crystal; symmetry; case; method; remark; result
Au₄Al₃(110) surface; I4/mmm; 4.9 Å thick layer; SevenNet-0 (machine-learned potential); -; surface energy 0.4 J/m2
Hf₂Ta₂NbC₅(001) surface; I4/mmm; 11.2 Å thick layer; DFT-PBEsol; doubtful; WF 3.6 eV